Formula  Space group  System  Theory  Remark  Largest spin moment on one atom [μB]
Mg3Mn2HgSe6  P3m1  -  DFT-HSE06  not the ground state  4.597
trigonal O<sub>6</sub>RuSrTe  P312, No. 149  pressurized to 20 GPa  r²SCAN+D3(BJ)  -  1.250